First-principles data

With r2SCAN, we obtain for Mg2Pb2SnS5 (R3m, #160) (uniaxial strain ∥ [0001]: +2.4%, transverse dimensions constant) a nearest-neighbor distance averaged over all atoms of 2.794 Å, a d_min(Sn–first shell) of 2.898 Å and a maximum distance from Sn to its first-shell neighbors of 2.936 Å. Calculations on CoCuTi2 (Imm2) (on the lattice of CoCuAl2) with PBEsol yield a nearest-neighbor distance averaged over all atoms of 2.482 Å and a ⟨dNN⟩ (Ti site, 12-fold coordination) of 2.591 Å. Calculations on BaNiSn2Ge (I4mm, #107) (keeping the SrNiSn2Ge lattice) with r2SCAN yield a nearest-neighbor distance averaged over all atoms of 2.640 Å and a ⟨dNN⟩ (Ba site, 17-fold coordination) of 3.515 Å. With HSE06, we obtain for In2MnZnF6 (Fm-3m) (+2% biaxial strain in the (110) plane, other dimensions held) a nearest-neighbor distance averaged over all atoms of 2.277 Å, a d_min(In–first shell) of 2.977 Å and a maximum distance from In to its first-shell neighbors of 3.061 Å. Calculations on stannite Cu2HgGeTe4 (I-42m, #121) (keeping the Cu2HgSiTe4 lattice) with r2SCAN yield a nearest-neighbor distance averaged over all atoms of 2.592 Å and a ⟨dNN⟩ (Ge site, 4-fold coordination) of 2.623 Å. Calculations on YPd2Al (P6_3/mmc, #194) (sheared by +2.25% between the [11-20] and [1-100] axes) with r2SCAN yield a nearest-neighbor distance averaged over all atoms of 2.674 Å, a d_min(Al–first shell) of 2.582 Å and a maximum distance from Al to its first-shell neighbors of 2.637 Å. With r2SCAN+D3(BJ), we obtain for Ge4S7Te (Pm, #6) (keeping the Hf4S7Te lattice) a nearest-neighbor distance averaged over all atoms of 2.493 Å and an average first-shell bond length around the Ge site of 2.501 Å. With r2SCAN, we obtain for Y3HfZn4 (P4/mmm, #123) (keeping the Sc3HfZn4 lattice) a nearest-neighbor distance averaged over all atoms of 2.844 Å and a ⟨dNN⟩ (Y site, 8-fold coordination) of 2.915 Å. With r2SCAN, we obtain for ZnPd5Al4 (P4/mmm, #123) (keeping the MgPd5Al4 lattice) a nearest-neighbor distance averaged over all atoms of 2.649 Å and a ⟨dNN⟩ (Zn site, 14-fold coordination) of 2.860 Å. Calculations on wolframite-type ScTaO4 (P2/c, #13) (under biaxial strain of +1.5% in the (010) plane, other dimensions fixed) with HSE06 yield a nearest-neighbor distance averaged over all atoms of 1.966 Å, a d_min(Sc–first shell) of 2.111 Å and a maximum distance from Sc to its first-shell neighbors of 2.186 Å. With r2SCAN, we obtain for NbSbP2O10 (P4mm, #99) (under biaxial strain of +1.6% in the (001) plane, other dimensions fixed) a nearest-neighbor distance averaged over all atoms of 1.633 Å, a d_min(Nb–first shell) of 1.778 Å and a maximum distance from Nb to its first-shell neighbors of 2.157 Å. Calculations on NiAg5 (Cmmm) (+1.5% biaxial strain in the (001) plane, other dimensions held) with r2SCAN yield a nearest-neighbor distance averaged over all atoms of 2.794 Å, a d_min(Ag–first shell) of 2.783 Å and a maximum distance from Ag to its first-shell neighbors of 2.997 Å. With PBEsol, we obtain for hcp Co (P6_3/mmc, #194) (sheared by +3% between the [1-100] and [0001] axes) a nearest-neighbor distance averaged over all atoms of 2.406 Å, a d_min(Co–first shell) of 2.406 Å and a maximum distance from Co to its first-shell neighbors of 2.476 Å. With r2SCAN, we obtain for SrPdCu2 (R-3m, #166) (keeping the SrAgCu2 lattice) a nearest-neighbor distance averaged over all atoms of 2.650 Å and a ⟨dNN⟩ (Pd site, 6-fold coordination) of 2.555 Å. With r2SCAN, we obtain for TiNbTa4 (F-43m, #216) (keeping the TiNbCr4 lattice) a nearest-neighbor distance averaged over all atoms of 2.566 Å and a ⟨dNN⟩ (Ta site, 6-fold coordination) of 2.428 Å. With r2SCAN, we obtain for Sn4SiGe3 (Pmm2) (+6.75% shear strain between [001] and [100]) a nearest-neighbor distance averaged over all atoms of 2.591 Å, a d_min(Sn–first shell) of 2.646 Å and a maximum distance from Sn to its first-shell neighbors of 2.817 Å. With r2SCAN, we obtain for LuTiN2 (R-3m) (on the lattice of YTiN2) a nearest-neighbor distance averaged over all atoms of 2.239 Å and a ⟨dNN⟩ (Lu site, 6-fold coordination) of 2.343 Å. With r2SCAN, we obtain for WC-type TaC (sheared by +3.38% between the [11-20] and [1-100] axes) a nearest-neighbor distance averaged over all atoms of 2.256 Å, a d_min(C–first shell) of 2.256 Å and a maximum distance from C to its first-shell neighbors of 2.278 Å. Calculations on TiNbCN (P4/mmm, #123) (keeping the ZrNbCN lattice) with r2SCAN yield a nearest-neighbor distance averaged over all atoms of 2.259 Å and a ⟨dNN⟩ (Ti site, 6-fold coordination) of 2.270 Å. Calculations on Mg2ZnO3 (Immm) (+3.6% shear strain between [010] and [100]) with r2SCAN yield a nearest-neighbor distance averaged over all atoms of 2.096 Å, a d_min(O–first shell) of 2.090 Å and a maximum distance from O to its first-shell neighbors of 2.141 Å. With r2SCAN, we obtain for Y3Hg2Ga (P4/mmm, #123) (keeping the Y3Au2Ga lattice) a nearest-neighbor distance averaged over all atoms of 3.087 Å and a ⟨dNN⟩ (Hg site, 8-fold coordination) of 3.131 Å. With HSE06, we obtain for SnHfO4 (Pmmm, #47) (keeping the SnGeO4 lattice) a nearest-neighbor distance averaged over all atoms of 1.968 Å and a ⟨dNN⟩ (Hf site, 6-fold coordination) of 1.988 Å. Calculations on ZnMoO4 (P2_1/c, #14) (under biaxial strain of -1.5% in the (001) plane, other dimensions fixed) with r2SCAN yield a nearest-neighbor distance averaged over all atoms of 1.785 Å, a d_min(Mo–first shell) of 1.758 Å and a maximum distance from Mo to its first-shell neighbors of 1.761 Å. Calculations on Ir2AgAuSn8 (I4/mmm) (+2.25% shear strain between [001] and [100]) with r2SCAN yield a nearest-neighbor distance averaged over all atoms of 2.787 Å, a d_min(Au–first shell) of 2.859 Å and a maximum distance from Au to its first-shell neighbors of 2.896 Å.